crystal, space group, method, V/N [Å3/atom]
GaMo2Ti, Fm-3m, DFT-LDA, 15